When Na2MgTiS4 (#82) is calculated with r²SCAN+rVV10, the mean refractive index change per unit pressure is 27.94 10⁻³ per GPa, the stress-optical constant C_max is 94.2 per TPa, the largest longitudinal-mode acousto-optic figure of merit is 23.82 10⁻¹⁵ s³/kg and the maximum n⁷p²/(ρv) for Brillouin scattering is 658.9 10⁻⁹ m² s/kg. We ran DFT (r2SCAN) on YbFeRuP2 (I-4m2) and found that its crystal density is 8.87 g/cm3, its energy above the lowest-energy combination of other phases is 39 meV/atom, its cohesive energy is 4.87 eV/atom and its Fermi-level density of states is 0.52 per eV per atom. We ran r²SCAN+rVV10 with independent particles and HSE06's gap, at 675 nm on NaBaCuO3 (#63) (gap: HSE06, wavelength: 675, thickness: 500) and found that its refractive-index anisotropy at 675 nm is 3.096. We ran r²SCAN+rVV10 on Li3AlP2 (#115) and found that its volume is 15.2 Å³ per atom. When MoZnAl2 (#139) is calculated with DFT (r2SCAN), the E_f is -0.25 eV/atom. We ran DFT (r2SCAN) on Tl2FeBrF4 (P4/mmm) and found that its crystal density is 6.60 g/cm3, its energy above the lowest-energy combination of other phases is 10 meV/atom and its cohesive energy is 3.77 eV/atom. When Ca2ZnAlGe2 (#187) is calculated with PET-OMAD, harmonic (on a structure that the potential relaxed and DFT didn't), the wavenumber of the lowest-lying q = 0 optical phonon computed with an ML potential (negative for an unstable mode) is -40 cm-1, the highest Γ-point phonon frequency without LO-TO splitting (machine-learning potential) is 376 cm-1, the phonon ω_min over cell-doubling q (ML potential, < 0 if imaginary) is -52 cm-1, the MLIP minimum phonon frequency ω_min (negative if imaginary, otherwise 0) is -52 cm-1 and the highest phonon frequency from a machine-learned interatomic potential is 376 cm-1. When Tl3BiBr6 (#84) is calculated with r²SCAN+rVV10, the E_f is -0.92 eV/atom.